Computed values

With PET-OMat-S (machine-learned potential), we obtain for a W substitutional on Zr (WZr) in Hf3Zr2CN4 (C2/m, No. 12) (sublattice concentration 1/6) a substitutional energy of 2.8 eV.
Calculations on a N substitutional on O (NO) (next to 4 Gd) in Gd6MoO12 (R-3, No. 148) (8.33% N doping) with PBEsol (remark: doubtful) yield a total magnetization of the cell of 41 μB and a largest single-site spin moment (m_max) of 6.829 μB.
With PBEsol, we obtain for neutral Ag on the Al site (AgAl) (site 3 of 4) in AgAl7 (P4/mmm, No. 123) (in the aluminum-rich limit, using a cell of 32 atoms) (remark: doubtful) a ΔEf of 0.1 eV.
With r2SCAN, we obtain for the (001) BaPd4B surface (Pnma, No. 62) (11.9 Å thick) a surface energy of 1.0 J m⁻².